Computed values

In the lab, unstrained Sn3Np (Pm-3m) shows an ordered moment of 0.28 μB (for Np). Sn3Np in P4/mmm, No. 123 ((100)-plane biaxial strain: +0.5%) was studied in GGA-PBEsol, where its density of states within about 0.4 eV of the Fermi level equals 1.780 states/eV per atom, its largest spin moment on one atom equals 3.671 μB, its energy relative to the unstrained cell equals 0.383 meV/atom and its mean in-plane stress, positive in tension equals 0.539 GPa.
PdCu3Au in Cm was studied in r2SCAN meta-GGA, where its shortest distance from Au to its first shell of neighbours equals 2.609 Å and its longest distance from Au to its first shell of neighbours equals 2.754 Å.
ScYO4 in Cm, No. 8 ((001)-plane biaxial strain: -0.5%) was studied in AM05, where its calculated smallest direct gap equals 3.574 eV.
PdWV6 in I4/mmm, No. 139 was studied in r2SCAN meta-GGA, where its volume equals 14 Å³/atom.
Within PBEsol+DMFT, Zn2NiO4 in Imma, No. 74 (-2.25% (010) biaxial strain, out-of-plane dimension fixed) is found to have a largest lasting moment of a d shell in the paramagnet of 0.323 μB, a largest instantaneous moment of a d shell of 1.232 μB and a mass enhancement of the quasiparticles of 1.268.
Within mBJ, ordered Sn0.5Si0.375Ge0.125 in P3m1, No. 156 (+1.5% (0001) biaxial strain, out-of-plane dimension fixed) is found to have a calculated smallest direct gap of 0.422 eV.
Within mBJ, SnSr2H8 in C2/m, No. 12 ((001)-plane biaxial strain: -1%) is found to have a calculated smallest direct gap of 4.159 eV.
Na2Se5 in C2/m, No. 12 was studied in r2SCAN meta-GGA, where its calculated smallest direct gap equals 1.017 eV.
MnSmGe in P4/nmm, No. 129 was studied in r2SCAN meta-GGA, where its net magnetic moment equals 3.2 μB/atom.
C24H16S2 in P21/c was studied in r2SCAN+D3(BJ) (remark: doubtful: the cell isn't fully relaxed), where its mean electron effective mass equals 1.89 m_e.
C2Cl4N3P in Cmcm, No. 63 (under 0.5 GPa) was studied in r2SCAN+D3(BJ) (remark: doubtful), where its mean electron effective mass equals 3.87 m_e.
FeAlCa6O2 in Fm-3m, No. 225 was studied in LAK (remark: doubtful), where its net magnetic moment equals 0.4 μB/atom.